Computed values

| compound | space group | system | theory | remark | result |
|---|---|---|---|---|---|
| tetragonal N₄Nb₂TaZr | No. 123 | - | SevenNet-0 (machine-learned potential) | - | average volume per atom 12 Å^3/atom |
| IrSn2 | Fm-3m | - | PW91 | - | N(E) within ~0.2 eV of E_F 0.466 states/eV per atom; mean Fermi speed 7.198 10⁵ m/s |
| cubic GeSe₄Sr₃ | No. 221 | - | DFT-PBE | - | harmonic mean of the directional hole effective masses 0.145 m_e |
| trigonal N₄Nb₂TaTi | No. 156 | - | DFT-PBEsol | - | N(E) within ~0.2 eV of E_F 0.348 states/eV per atom |
| rhombohedral Ga₃Sn₅ | No. 166 | - | SevenNet-0 (machine-learned potential) | doubtful: it relaxed to a cell whose proportions differ from the given one's by over 8%; without LO-TO splitting | ω_max(Γ) 111 cm-1 |
| orthorhombic LaO₄P | No. 63 | - | DFT-PBE | doubtful | harmonic mean of the directional hole effective masses 1.716 m_e |
| Ti4CN3 | C2/m | +2.25% biaxial strain in the (001) plane | MACE-MPA-0 (machine-learned potential) | - | average volume per atom 10 Å^3/atom |
| rhombohedral GeSi₄ | No. 160 | under uniaxial strain of -1% in the [0001] direction | PET-OMAD-S (machine-learned potential) | - | average volume per atom 20 Å^3/atom |